| compound | symmetry | case | functional | result |
|---|---|---|---|---|
| Mg2Zn2SeTe3 | P-4m2 | - | PET-OMat-S (machine-learned potential) | lowest Γ-point phonon frequency excluding acoustic modes (imaginary reported as negative) 42.73 cm^-1 |
| wurtzite boron phosphide | - | biaxially strained by +1% in the (10-10) plane | TM | strain energy 3.157 meV per atom; mean in-plane stress (negative in compression) 4.468 GPa |
| Mg3HgTe4 | P-43m | - | DFT (PBEsol) | average volume per atom 33.7 Å3/atom |
| AlB3P2As2 | P3m1 | - | hybrid DFT (HSE06) | ΔHf -0.14 eV/atom |